Simulation summary

Calculations on one Ar atom in GeO2 in non-crystalline form (at one cell's bottleneck, in a ring of 7 Ge and 7 O atoms, centred 2.36 Å from the nearest atom of the undisturbed glass, closest contact Ar to O 2.77 Å) with transition-state theory on r2SCAN+rVV10 (remark: not checked against measurements; a learned potential made the glass; uncertain by an order of magnitude or more; a real film may be far more permeable) yield a log10 P at 25 °C for that cell (dilute-gas permeability P in mol/(m·s·Pa)) of -23.7, a log10 P at 200 °C for that cell (dilute-gas permeability P in mol/(m·s·Pa)) of -20.1 and a log10 P at 400 °C for that cell (dilute-gas permeability P in mol/(m·s·Pa)) of -18.3.